Simulation summary

Within ωB97M-V/C-PCM//B3LYP-D4, Si–N bond cleavage by F⁻ in the silicon nitride cluster model Si(NH2)2(OH)-NHSiH3 in aqueous solution (no added explicit water, 1 mol L⁻¹ etchant, associative reaction path) (remark: this method missed its lab check; with so few waters the barrier may be far off; ωB97M-V's Si-N barriers are far below those from measured etch rates) is found to have a Gibbs energy barrier at 25 °C (largest rise from the reactants or any minimum reached first) of 71.2 kJ/mol and a log10 of the Eyring rate per bond in s⁻¹ (25 °C, 1 mol/L of etchant) of 0.3.
Within ωB97M-V/SMD//B3LYP-D4, H2SO5-induced Ge–Ge bond oxidation in a GeH(GeH3)2-GeH3 cluster modeling elemental Ge under aqueous conditions (microsolvated by 3 additional waters, 1 M etchant with its components preassociated, oxidation in a single step) (remark: this method missed its lab check; B3LYP-D4 and ωB97M-V disagree, so the saddle may be misplaced; probably too high, as this functional overestimates saddles with a long O-O bond; ωB97M-V's barriers for Ge and SiGe are far above those from measured etch rates) is found to have a Gibbs energy barrier at 25 °C (largest rise from the reactants or any minimum reached first) of 143.5 kJ/mol and a log10 of the Eyring rate per bond in s⁻¹ (25 °C, 1 mol/L of preassociated etchant) of -12.3.
the aqueous cleavage of the Si-N bond of Si(OPO(OH)2)(OH)2-NHSiH3 (a cluster model of nitride in phosphoric acid) by F⁻ with NH4⁺ (3 additional explicit water molecules, 1 M preassociated etchant, associative pathway) was studied in ωB97M-V/C-PCM//B3LYP-D4 (remark: this method missed its lab check; a deeper minimum may come first, from which it would be higher; ωB97M-V's Si-N barriers are far below those from measured etch rates), where its Gibbs energy barrier at 25 °C (largest rise from the reactants or any minimum reached first) equals 46.3 kJ/mol and its log10 of the Eyring rate per bond in s⁻¹ (25 °C, 1 mol/L of preassociated etchant) equals 4.7.
the aqueous cleavage of the Si-Si bond of SiH3-SiH3 (a cluster model of silicon) by water (4 further explicit waters, in pure water, an alternative to the lowest path found, direct path with no adduct) was studied in DLPNO-CCSD(T)/CBS//B3LYP-D4 plus ωB97M-V/SMD solvation (remark: this method missed its lab check), where its Gibbs energy barrier at 25 °C (largest rise from the reactants or any minimum reached first) equals 149.4 kJ/mol.
Within ωB97M-V/SMD//B3LYP-D4, the aqueous cleavage of the Si-Si bond of Si(OSiH3)(SiH3)2-SiH3 (a cluster model of silicon under its native oxide) by HF2⁻ (3 further explicit waters, etchant at 1 mol/L, an alternative to the lowest path found, associative path) (remark: this method missed its lab check) is found to have a Gibbs energy barrier at 25 °C (largest rise from the reactants or any minimum reached first) of 75.4 kJ/mol.
Within LC-ωPBE-D3(BJ)/SMD//B3LYP-D4, the aqueous acid hydrolysis with H3O⁺ of the Y–O bond of Y(OH)2(H2O)–OSi(OH)3 (cluster model of Y silicate) (hydrolysis reaction, 3 additional explicit waters, etchant concentration 1 mol/L) (remark: this method missed its lab check; the metal has fewer neighbors than in many solids, so may react far more easily than its film; the metal may hold too few waters; ωB97M-V's barriers on metals are below measured ones; forms with a further bridge, which can be much lower, were left out) is found to have a Gibbs energy barrier at 25 °C (largest rise from the reactants or any minimum reached first) of 45.6 kJ/mol and a log10 of the Eyring rate per bond in s⁻¹ (25 °C, 1 mol/L of etchant) of 4.8.
Within ωB97M-V/SMD//B3LYP-D4, the aqueous cleavage of the Si-Si bond of Si(OH)F-Si on an edge of a ten-atom cage cut from silicon and capped with H, as on a (100) face (a cluster model of silicon) by HF with H3O⁺ (3 further explicit waters, etchant at 1 mol/L, its parts already together, associative path) (remark: this method missed its lab check) is found to have a Gibbs energy barrier at 25 °C (largest rise from the reactants or any minimum reached first) of 81.7 kJ/mol and a log10 of the Eyring rate per bond in s⁻¹ (25 °C, 1 mol/L of preassociated etchant) of -1.5.
the aqueous cleavage of the Si-H bond of SiH2(GeH3)-H (a cluster model of SiGe) by HF2⁻ with NH4⁺ (3 further explicit waters, etchant at 1 mol/L, its parts already together, associative path) was studied in PBE0-D3(BJ)/SMD//B3LYP-D4 (remark: this method missed its lab check), where its Gibbs energy barrier at 25 °C (largest rise from the reactants or any minimum reached first) equals 74.4 kJ/mol and its log10 of the Eyring rate per bond in s⁻¹ (25 °C, 1 mol/L of preassociated etchant) equals -0.2.
Within ωB97M-V/C-PCM//B3LYP-D4, the aqueous cleavage of the Si-Si bond of SiF-Si at a corner of a ten-atom cage cut from silicon and capped with H, as on a (111) face (a cluster model of silicon) by water (helped by H3PO4) (plus 3 explicit H2O, etchant conc. 1 M, proceeding associatively on a path other than the lowest found) (remark: this method missed its lab check; rough, as a constrained structure stands in for a saddle) is found to have a Gibbs energy barrier at 25 °C (largest rise from the reactants or any minimum reached first) of 113.5 kJ/mol.
GeH(GeH3)(OH)-GeH3 + F⁻ + NH4⁺ in water, Ge-Ge bond cleavage (cluster model of germanium) (microsolvated by 3 additional H2O, c(preassociated etchant) = 1 mol/L, direct path without an adduct) was studied in PBE0-D3(BJ)/SMD//B3LYP-D4 (remark: this method missed its lab check; ωB97M-V's barriers for Ge and SiGe are far above those from measured etch rates), where its Gibbs energy barrier at 25 °C (largest rise from the reactants or any minimum reached first) equals 128.8 kJ/mol and its log10 of the Eyring rate per bond in s⁻¹ (25 °C, 1 mol/L of preassociated etchant) equals -9.8.
W-N cleavage by aqueous HF2⁻ etchant on surface-oxidized W nitride (surface cluster model WO2(OH)-NHWO2OH) (3 additional explicit waters, etchant concentration 1 mol L⁻¹, via initial coordination of the entering ligand to the metal, not the lowest route located) was studied in ωB97M-V/C-PCM//B3LYP-D4 (remark: this method missed its lab check; the metal has fewer neighbors than in many solids, so may react far more easily than its film; the metal may hold too few waters; ωB97M-V's barriers on metals are below measured ones; forms with a further bridge, which can be much lower, were left out), where its Gibbs energy barrier at 25 °C (largest rise from the reactants or any minimum reached first) equals 52.7 kJ/mol.
Within PBE0-D3(BJ)/SMD//B3LYP-D4, neutral Si–O bond hydrolysis in Si(OH)2F–OSi(OH)3 (SiO2 cluster model) in water (associative route in pure H₂O, 2 explicit waters in addition to the reactants) (remark: this method missed its lab check) is found to have a Gibbs energy barrier at 25 °C (largest rise from the reactants or any minimum reached first) of 58.8 kJ/mol and a log10 of the Eyring rate per bond in s⁻¹ (25 °C, in pure water) of 2.5.